LDA on r2SCAN+rVV10 geometries run on isolated slab with 4 metal-atom layers built from bulk ferroelectric Pca21 Hf₀.₅Zr₀.₅O₂ in the (111) orientation, c as the polar axis, Hf layers alternating with Zr layers, 45 Å² surface cell with 1 H⁺ bound to the negative side and 1 OH⁻ to the positive side (remark: not checked against measurements; sensitive to the arrangement of H) finished: vacuum level (VL) offset of the +P face with respect to the −P face = 0.43 eV
r2SCAN on r2SCAN+rVV10 geometries run on a free-standing (111) film of 8 cation layers cut from polar orthorhombic (Pca21) HfO2, polar axis c, with 4 H2O taken up on each face and 1 × (H⁺ taken off on the positive face and H⁺ added on the negative face) per 45 Å² cell (remark: not checked against measurements; some molecules are loosely bound and turn easily; sensitive to the arrangement of H) finished: vacuum level (VL) offset of the +P face with respect to the −P face = 1.19 eV
LDA on r2SCAN+rVV10 geometries run on isolated slab with 4 metal-atom layers built from bulk ferroelectric Pca21 ZrO₂ in the (001) orientation, P along [001], double-sided H₂O adsorption (2 per face) with 1 H⁺ removed at P+ and re-adsorbed at P−, all per 27 Å² cell (remark: not checked against measurements; sensitive to the arrangement of H) finished: vacuum level (VL) offset of the +P face with respect to the −P face = 0.37 eV